First-principles data

Within r2SCAN, Ca2AuN (R3m) is found to have a bulk modulus B_0 of 61 GPa.